Simulation summary

Formula & Symmetry & Case & measured & Functional & Result \\
\hline
O6 U1 Y2 & No. 164 & - & - & r²SCAN & density 7.39 g/cc; E$_{hull}$ (compound itself excluded from the hull) 22 meV atom⁻¹; E$_{coh}$ per atom 7.14 eV per atom \\
Br6 Cl1 Rb2 Ta1 & No. 227 & - & - & r²SCAN & bulk elastic modulus 10 GPa \\
Gd1 Hg1 Pd1 & No. 189 & - & - & GGA-PBE & magnetic moment per atom 0.00 μB per atom \\
Ba2AgO3 & Immm & - & - & HSE & formation enthalpy -1.80 eV per atom \\
Ga1 In2 Mn1 O6 & No. 187 & double counting: following, kelvin: 600 & - & PBEsol+DMFT at 600 K, paramagnetic & E$_{g}$ (DMFT, paramagnetic) 1.1 eV; largest long-time local moment (z component, paramagnetic DMFT) 3.8 μ_B; maximum root-mean-square z component of the instantaneous local moment in DMFT 3.93 μ_B \\
B2 Co1 Ge1 O6 & No. 148 & - & - & PBE+U & volume per atom 9.1 Å3/atom \\
Ba3 F4 Se1 & No. 166 & - & - & r2SCANh & volume per atom 23.8 Å3/atom \\
Ce2 Ir1 Os3 & No. 194 & - & - & GGA-PBE & formation enthalpy -0.35 eV per atom \\
B2 Ba3 O6 & No. 167 & - & - & r²SCAN & density 4.98 g/cc; E$_{hull}$ (compound itself excluded from the hull) 7 meV atom⁻¹; E$_{coh}$ per atom 6.25 eV per atom \\
Cu1 I1 & No. 8 & - & Cu1 I1 (marshite, γ, sphalerite type, F-43m): density 5.68 g/cm³ & vdW-DF-cx & density 6.01 g/cc \\
Br4 K1 N1 Os1 & No. 129 & - & - & GGA-PBE & magnetic moment per atom 0.00 μB per atom \\
half-Heusler CoMnTe & - & - & - & r²SCAN & volume per atom 16.6 Å3/atom \\
Ag2 S4 Si1 Zn1 & No. 7 & - & - & r²SCAN & volume per atom 20.8 Å3/atom \\
In2 Pb1 Se4 & No. 66 & - & - & HSE & calculated minimum direct energy gap 2.54 eV \\
Cu3 I1 S3 Te1 & No. 160 & - & - & r2SCAN+rVV10 & density 5.30 g/cc; E$_{hull}$ (compound itself excluded from the hull) 98 meV atom⁻¹; E$_{coh}$ per atom 3.33 eV per atom \\
Ag2 Cr1 Cs3 Te3 & No. 129 & - & - & r²SCAN & volume per atom 35.5 Å3/atom \\